{"compound": "single zinc adatom at the B-type step edge, with its triangular microfacet, on palladium (111)", "method": "transition-state theory on PBEsol", "remark": "the same calculation in r2SCAN+rVV10 missed its lab check on barriers; the program warned about an electronic state; only a scale, as the barrier is under 3 kT", "rate per path of hopping on the terrace (250 °C) [s⁻¹]": 1.4e+11, "rate per path of hopping on the terrace (400 °C) [s⁻¹]": 2.5e+11}
{"compound": "single antimony adatom at the B-type step edge, with its triangular microfacet, on platinum (111)", "method": "transition-state theory on RPBE with PBEsol's prefactor", "remark": "the same calculation in r2SCAN+rVV10 missed its lab check on barriers", "rate per path of hopping on the terrace (25 °C) [s⁻¹]": 2.8e+07, "rate per path of hopping on the terrace (100 °C) [s⁻¹]": 2.8e+08, "rate per path of hopping on the terrace (250 °C) [s⁻¹]": 3.7e+09, "rate per path of hopping on the terrace (400 °C) [s⁻¹]": 1.6e+10}